1. Sr5(PO4)3Cl [P63/m]: DFT-r2SCAN calculated band gap 5.94 eV